gas-phase reaction Pt(CH2CHCH2)2 + N2H4 → Pt(CH2CHCH2)(NH2NH) + CH3CHCH2
functional: PBE0-D3(BJ)//ωB97X-D3(BJ)
remark: the same calculation in ωB97M-V missed its lab check on activation energies
activation enthalpy ΔH‡ at 298 K for the singlet pathway from isolated reactants: 45.5 kJ/mol

rutile modification of TiO2, (101) epitaxial film at a biaxial misfit strain of -3%, P21/c phase
functional: HSE06 on r²SCAN+rVV10 geometries
remark: not checked against measurements
calculated bandgap: 3.4 eV

the reaction Rh(acac)3* → Rh(CH3C(O)CHC(CH2)O)(acac)2* + H* on Rh(111) precovered with 23.5 B per nm², 1.57 nm² cell, acac: acetylacetonate
functional: r²SCAN+rVV10//rev-vdW-DF2
remark: the same calculation in rev-vdW-DF2 missed its lab check on clean surfaces' barriers; the surface itself rearranges; the layer rearranges into a higher form than its reference, and a lower one may exist; the layer has a lower arrangement that the search missed; the search may have missed a lower arrangement of the layer; the slab's lower magnetic state isn't used
reverse activation barrier from the separately adsorbed products: 4.05 eV

the reaction Ti(C2H5)F3* → TiF3* + C2H5* on Al-terminated Al3Ti(110)
functional: harmonic transition-state theory on r²SCAN+rVV10//rev-vdW-DF2
remark: the same calculation in rev-vdW-DF2 missed its lab check on barriers; may include the slab's own magnetism
log₁₀(k_−1/s⁻¹), reverse step, per site with θ = 1 for each reacting adsorbate, T = 300 °C: 9.9

bare (111) face of copper, reaction Hf(OtBu)4 → C16H35HfO4* + H* (by C-H scission; Hf(OtBu)4 = tetrakis(tert-butoxo)hafnium), A = 1.48 nm², P = 10 Pa
functional: transition-state theory on r²SCAN+rVV10
remark: this method missed its lab check on sticking probabilities; assumes that the H is carried off
base-10 logarithm of the per-site net rate in s⁻¹ at 150 °C, assuming no competing reactions: -0.6
base-10 logarithm of the per-site net rate in s⁻¹ at 250 °C, assuming no competing reactions: -0.5
base-10 logarithm of the per-site net rate in s⁻¹ at 350 °C, assuming no competing reactions: -1.3
base-10 logarithm of the per-site net rate in s⁻¹ at 450 °C, assuming no competing reactions: -1.8

wurtzite AlN with Zn on 4.17% of the cation sites and Sn on 4.17% of the cation sites, stress-free, one quasi-random Al44Zn2Sn2N48 cell
functional: HSE06
longitudinal acoustic velocity along c (open circuit): 10.46 km s⁻¹

added Co atom in a-CaMgSi2O6, averaged over the lowest-energy site in each cell
functional: PBEsol on r²SCAN geometries
remark: not checked against measurements; a learned potential made the glass
(3+/2+) charge transition level above the VBM: 0.51 eV
(2+/+) charge transition level above the VBM: 2.36 eV

amorphous mixed oxide of indium, gallium and zinc in the atomic proportions 3:1:2, O atom (neighbours In at 2.05 Å (which has 5 O), In at 2.08 Å (5 O), In at 2.20 Å (6 O); 2.98 Å from the defect) at an O vacancy (charge +2; the missing O was bonded to 1 In, 1 Ga and 2 Zn; nearest metals Zn at 2.0 Å, Zn at 2.3 Å, In at 2.6 Å, Ga at 2.6 Å and In at 3.3 Å), smeared by 1 eV, energy axis anchored to the peak position measured for ZnO
functional: r²SCAN with a full core hole
remark: not checked against measurements; a learned potential made the glass
O K-edge XANES peak height (absolute cross section, peak 1 of 5): 0.78 Mb
absolute height of the 2nd of 5 peaks in the oxygen K-edge absorption spectrum: 0.80 Mb
O K-edge absorption cross section at the 3rd of 5 peaks: 0.60 Mb
oxygen K-edge X-ray absorption cross section at peak 4 of 5: 0.60 Mb
oxygen K-edge X-ray absorption cross section at peak 5 of 5: 0.41 Mb

Cl on O's site in amorphous In-Ga-Zn oxide (In:Ga:Zn = 4:1:1), at an O site originally bonded to Zn at 1.96 Å, In at 2.09 Å, In at 2.14 Å, In at 2.20 Å, Fermi level at the conduction band minimum, against ½Cl2 and ½O2
functional: r2SCAN
remark: a learned potential made the glass; not checked against measurements; one site in one model; includes a lasting rearrangement of the glass
energy of formation for charge state +1: 1.54 eV

Ru2CsAs2 (space group I4/mmm), after r2SCAN structural relaxation
functional: r²SCAN + SOC + Boltzmann transport with a constant relaxation time
remark: the same calculation in r2SCAN missed its lab check on Hall coefficients for a constant mean free path; so anisotropic that a polycrystal's value can lie far from the mean
low-field ordinary Hall constant at 295 K for a field applied along the a direction (positive if hole-like): 2.81 ×10⁻¹⁰ m³/C
low-field ordinary Hall coefficient RH at 295 K for B ∥ c: 3.24 ×10⁻¹⁰ m³/C
directionally averaged low-field Hall coefficient R0 at T = 295 K: 2.96 ×10⁻¹⁰ m³/C

amorphous form of Ga2O3, O atom (bonded to 3 Ga at 1.83 to 2.22 Å), quenched sample no. 4, free of defects
functional: r2SCAN
remark: such values missed their lab check; a learned potential made the glass
NQCC C_Q for ¹⁷O: 5.55 MHz
quadrupolar asymmetry: 0.41

V_O defect in the interface region of a-HfO2 on a-InGaZnO4, 0.0 Å into the amorphous HfO2 from interface 1, total charge +2, reaction: H in the O vacancy + H on a nearby anion → the vacancy + H2
functional: r²SCAN + harmonic transition-state theory
remark: one path at one site in one model; may include a change elsewhere in the stack; the products have a lower arrangement; only H's modes are counted; no tunnelling; not checked against measurements
ratio of reverse rate constants for H and D, kr(H)/kr(D), at 125 °C: 2.1
ratio of reverse rate constants for H and D, kr(H)/kr(D), at 400 °C: 2.0

4H-carborundum, complex of an interstitial H atom and a substitutional Cl impurity at the C site, 4H polytype, charge +1, spin 1/2, on the quasi-cubic site of C, about C1 symmetry, nucleus: H with 1 Si at 1.47 Å, part of the defect, 5.31 Å from the atom with the most spin
functional: PBEsol on HSE06 geometries
isotropic hyperfine constant a of the ¹H nucleus: 7.06 MHz
T(¹H) (A∥ = A_iso + 2T): 0.29 MHz
site spin magnetisation (Voronoi-cell integration): 0.003 electrons

amorphous mixed oxide of indium, gallium and zinc in the atomic proportions 3:2:1, Zn atom (bonded to 4 O at 1.94 to 2.20 Å), quenched sample no. 2, free of defects
functional: r2SCAN
remark: such values missed their lab check; a learned potential made the glass
⁶⁷Zn NQCC (C_Q): 24.3 MHz
quadrupolar asymmetry: 0.42

Si(100)-(2×1):F with F–Si–Si–F dimers, O atom (in OH; bonded to H, and to Si of the surface; accepting an H bond from O) of reacted H2O2 (split into 2 × OH (on Si)), 0.85 nm⁻² coverage
functional: HSE06 ΔSCF on r²SCAN+rVV10 geometries
remark: not checked against measurements; other products may be lower
ΔEB(O 1s) relative to gas-phase H2O2 (O bonded to H and O): -1.62 eV

gaseous IrCl(PF3)2⁺, doublet, cation of: chlorobis(trifluorophosphine)iridium
functional: ωB97X-D3(BJ)
lowest Hirshfeld spin population on one trifluorophosphine ligand: 0.01
highest Hirshfeld spin population on one trifluorophosphine ligand: 0.03